Calculated properties

| compound | symmetry | case | theory | result |
|---|---|---|---|---|
| MgYAu2 | P6_3/mmc | - | DFT-r2SCAN | lattice parameter along the a axis 4.636 Å; lattice constant c 9.042 Å |
| TiRh2Al8 | Immm | Ag substituting for Rh, 1 in 6 | DFT-r2SCAN | lattice parameter along the a axis 3.947 Å; b-axis lattice constant 7.516 Å; lattice constant c 11.48 Å; ⟨d⟩ from the doped site to its 10 NNs 2.714 Å; relative change in volume per atom 1.287 % |
| Cs2NaCoF6 | R-3m | Mg replacing Na (MgNa), 1 in 4 | DFT-r2SCAN | lattice parameter along the a axis 6.209 Å; lattice constant c 29.90 Å; ⟨d⟩ from the doped site to its 6 NNs 2.043 Å; relative change in volume per atom -1.915 % |
| Fe5Al3 | Im-3m | Ga substituting for Al, 1 in 12 | DFT-PBEsol | lattice parameter along the a axis 5.634 Å; ⟨d⟩ from the doped site to its 8 NNs 2.431 Å; relative change in volume per atom 0.149 % |
| Mg3CrPt12 | P4/mmm | - | DFT-PBEsol | lattice parameter along the a axis 3.892 Å; lattice constant c 15.60 Å |
| RhPd2Cu9 | P4/mmm | Zn replacing Pd (ZnPd), 1 in 8 | DFT-r2SCAN | lattice parameter along the a axis 3.651 Å; lattice constant c 11.04 Å; ⟨d⟩ from the doped site to its 12 NNs 2.569 Å; relative change in volume per atom -0.346 % |
| Hf6C5O | C2/m | - | DFT-r2SCAN | lattice parameter along the a axis 5.671 Å; b-axis lattice constant 9.815 Å; lattice constant c 5.667 Å; mass per unit volume 12.82 g/cm³; avg. NN distance rNN 2.274 Å; conventional unit cell angle β 109.5 deg |
| Lu3TlC | Pm-3m | Sr substituting for Lu, 1 in 24 | DFT-r2SCAN | lattice parameter along the a axis 4.775 Å; ⟨d⟩ from the doped site to its 2 NNs 2.543 Å; relative change in volume per atom 1.583 % |
| Ca2Zn4AlGe3 | P-4m2 | Cd replacing Zn (CdZn) (site 3 of 3), 1 in 16 | DFT-r2SCAN | lattice parameter along the a axis 4.188 Å; lattice constant c 10.91 Å; ⟨d⟩ from the doped site to its 5 NNs 2.676 Å; relative change in volume per atom 1.362 % |
| Pd3S4 | Fd-3m | Se replacing S (SeS), 1 in 32 | DFT-r2SCAN | lattice parameter along the a axis 10.06 Å; ⟨d⟩ from the doped site to its 4 NNs 2.487 Å; relative change in volume per atom 0.477 % |
| Rb3As2 | C2/c | Ba replacing Rb (BaRb) (10-fold site), 1 in 18 | DFT-r2SCAN | lattice parameter along the a axis 9.066 Å; b-axis lattice constant 9.215 Å; lattice constant c 9.095 Å; ⟨d⟩ from the doped site to its 10 NNs 3.632 Å; relative change in volume per atom -1.130 % |
| La2Zn5Al3 | C222 | Ga replacing Al (GaAl) (5-fold site), 1 in 9 | DFT-r2SCAN | lattice parameter along the a axis 6.107 Å; b-axis lattice constant 6.115 Å; lattice constant c 10.63 Å; ⟨d⟩ from the doped site to its 5 NNs 2.593 Å; relative change in volume per atom -0.274 % |
| LaY2Ga2 | Fmmm | - | DFT-r2SCAN | lattice parameter along the a axis 6.556 Å; b-axis lattice constant 6.558 Å; lattice constant c 12.80 Å; mass per unit volume 5.504 g/cm³; avg. NN distance rNN 2.902 Å; average distance from Y to its 8 nearest neighbors 3.160 Å |
| Hf3ZrS7Se | Pm | Nb substituting for Hf (site 2 of 3), 1 in 6 | r²SCAN+D3(BJ) | lattice parameter along the a axis 6.287 Å; b-axis lattice constant 3.632 Å; lattice constant c 11.82 Å; ⟨d⟩ from the doped site to its 6 NNs 2.509 Å; relative change in volume per atom -1.740 % |
| Sr3Mg4Y | P4/mmm | - | DFT-r2SCAN | lattice parameter along the a axis 4.063 Å; lattice constant c 16.59 Å |
| V4CrFe3 | P4/mmm | - | DFT-PBEsol | lattice parameter along the a axis 2.852 Å; lattice constant c 11.31 Å |
| ordered In0.8Al0.2P0.6Sb0.4 | Imm2 | - | DFT-HSE06 | lattice parameter along the a axis 4.277 Å; b-axis lattice constant 4.305 Å; lattice constant c 30.39 Å; mass per unit volume 4.884 g/cm³; avg. NN distance rNN 2.599 Å; average distance from Al to its 4 nearest neighbors 2.553 Å |
| La6PSb5 | C2/m | Y substituting for La (site 2 of 2), 1 in 18 | DFT-r2SCAN | lattice parameter along the a axis 7.919 Å; b-axis lattice constant 13.71 Å; lattice constant c 7.911 Å; ⟨d⟩ from the doped site to its 6 NNs 3.159 Å; relative change in volume per atom -0.921 % |
| InTeS | Cmcm | - | DFT-PBEsol | lattice parameter along the a axis 3.969 Å; b-axis lattice constant 13.95 Å; lattice constant c 5.576 Å; mass per unit volume 5.906 g/cm³; avg. NN distance rNN 2.686 Å; shortest nearest-neighbor distance 2.604 Å |
| Sn2Si6C7Ge | Cm | N replacing C (NC) (site 2 of 7), 1 in 14 | DFT-r2SCAN | lattice parameter along the a axis 22.38 Å; b-axis lattice constant 3.265 Å; lattice constant c 5.763 Å; ⟨d⟩ from the doped site to its 4 NNs 2.018 Å; relative change in volume per atom -0.286 % |
| HfCu2Al | P6_3/mmc | Ge replacing Al (GeAl), 1 in 8 | DFT-r2SCAN | lattice parameter along the a axis 4.160 Å; lattice constant c 7.974 Å; ⟨d⟩ from the doped site to its 6 NNs 2.532 Å; relative change in volume per atom -0.118 % |
| TaPd | P4/nmm | Mn replacing Ta (MnTa), 1 in 16 | DFT-r2SCAN | lattice parameter along the a axis 3.273 Å; lattice constant c 6.093 Å; ⟨d⟩ from the doped site to its 14 NNs 2.959 Å; relative change in volume per atom -0.457 % |
| HfNbNiSi2 | C2/m | Co replacing Ni (CoNi), 1 in 6 | DFT-r2SCAN | lattice parameter along the a axis 9.479 Å; b-axis lattice constant 3.826 Å; lattice constant c 9.269 Å; ⟨d⟩ from the doped site to its 4 NNs 2.272 Å; relative change in volume per atom -0.046 % |
| AgCu2Ga2 | P4/mbm | Pt replacing Cu (PtCu), 1 in 12 | DFT-r2SCAN | lattice parameter along the a axis 7.273 Å; lattice constant c 2.743 Å; ⟨d⟩ from the doped site to its 12 NNs 2.781 Å; relative change in volume per atom 0.721 % |